Computed values

We ran r2SCAN+rVV10 on the reaction O-H* + Ru(EtCp)2 → O-Ru(EtCp)* + EtCpH (Ru(EtCp)2 = bis(ethylcyclopentadienyl)ruthenium) at a full inhibitor layer of 3-hexyne (bound by hexyne + H* → C6H11*; 3.1 per nm²) on TiN(111) ending in a complete oxygen layer at the would-be nitrogen sites, with every third O atom bonded to H (1.62 nm² of surface per supercell) (remark: not checked against measurements; from a constrained structure, not a true saddle) and found that its transition-state energy relative to the separated reactants is 4.56 eV, its activation energy E_a referenced to the adsorbed state is 5.20 eV and its ΔE‡ shift of the TS level by the inhibitor (inhibited − uninhibited, best site on each) is 3.63 eV.